DFT results

HSE06 on r2SCAN geometries gives an In atom (bonded to 5 O and 1 H; to 6 O without the defect; 2.21 Å from the defect) at an O vacancy holding one H (charge -1; as H on metal; the missing O was bonded to 2 In, 1 Ga and 1 Zn; nearest metals Ga at 1.8 Å, Zn at 1.9 Å, In at 2.3 Å, In at 3.5 Å and In at 3.6 Å) in amorphous InGaZnO₄ quenched at 270 K/ps (remark: such values missed their lab check, which had only other elements; a learned potential made the glass; metals trap two of the electrons, and in HSE06 such forms are almost never as stable as charge +1; includes a lasting rearrangement of the glass) a ¹¹⁵In quadrupolar coupling constant C_Q of 214 MHz.